{"compound": "cyclo[C(CHCH3)CHCHCHCH] adsorbed on Si-terminated NiSi2(111)", "method": "rev-vdW-DF2", "change in zero-point energy upon adsorption [eV]": 0.03, "net Bader charge of the adsorbate [e]": -1.01, "work function shift on adsorption at 1 adsorbate per 1.15 nm² [eV]": -0.59, "largest harmonic frequency of the adsorbed species [1/cm]": 3123}
{"compound": "(101) surface of α-cristobalite SiO2 at an initial F coverage of 4.9 nm⁻², after substitution of 2 F for each of 2.5 O atoms per nm²", "system": "1.63 nm² cell", "method": "HSE06//r²SCAN+rVV10", "vacuum level offset between the modified and unmodified surfaces (modified minus unmodified), referenced to the bulk-like region of the slab [eV]": 0.09}
{"compound": "amorphous In-Ga-Zn oxide (In:Ga:Zn = 10:1:1)", "system": "O atom (bonded to 4 In; 3.80 Å from the defect) at interstitial H (charge +1; as a hydroxyl; nearest metals Zn at 2.2 Å, In at 2.5 Å, In at 2.6 Å, In at 2.7 Å and In at 2.9 Å)", "method": "LAK on r²SCAN geometries", "remark": "such values missed their lab check; a learned potential made the glass", "¹⁷O QCC (C_Q) [MHz]": 1.87}
{"compound": "non-crystalline In-Ga oxide of metal composition In:Ga = 1:1", "system": "In atom (neighbours O at 2.05, 2.06, 2.13, 2.17 and 2.20 Å; nearest metal Ga at 3.07 Å), defect-free, quenched sample 2", "method": "LAK ΔSCF on r²SCAN geometries", "remark": "not checked against measurements; a learned potential made the glass", "In 3d XPS binding energy shift vs. the mean over In atoms in the defect-free film [eV]": -0.14}